Computed values

| Compound | Case | Theory | Remark | Bader charge of O (ground state) [e] | Bader charge of O (with the core hole, counting its charge) [e] | Adsorbate's gain of Bader electrons with the core hole (which overstates the charge transfer) |
|---|---|---|---|---|---|---|
| fluorinated monoclinic HfO2(-111) with a surface F density of 18.3 × 10¹⁴ cm⁻² | O atom (bonded to C, and to Hf of the surface) of intact adsorbed CoCp(CO)2, 0.76 nm⁻² coverage | r2SCAN on r2SCAN+rVV10 geometries | the surface is metastable, as it has a lower form; a bond of the surface opens | -1.25 | -0.76 | 0.11 |